compound	space group	system	functional	remark	result
a-InGaZnO4 functionalized with OH at 6.9 groups/nm²	-	C atom (in C5H8InO3; bonded to H and 2 C) of the adsorbed product of the step O-In(acac)2* + H2O → O-In(OH)(acac)* + Hacac (earlier: In(acac)3 binds at O-H and loses acac as Hacac), adsorbed at an areal density of 0.86/nm²	PBEsol ΔSCF on r2SCAN+rVV10 geometries	its lab check passed, but had no case like this; one small patch, and a learned potential made the glass; the surface is metastable, as it has a lower form; the product may have lower forms	C 1s core ionization energy (relative to the vacuum level of the surface with no adsorbate, calibrated using one experimental peak) 288.90 eV
wurtzite GaN	P63mc	F substituting for N paired with B substituting for Ga, charge +2, Cs symmetry, local vibrational mode: the 5th highest of 9, mostly of atoms other than the defect's B and F, in a phonon gap	r2SCAN meta-GGA	-	KE(N)/KE(mode) for N at 1.53 Å from defect B (higher ratio of 2 such atoms) 0.52; KE(N)/KE(mode) for N at 1.53 Å from defect B (lower ratio of 2 such atoms) 0.18; mode kinetic energy fraction on N at 1.52 Å from the defect's B 0.12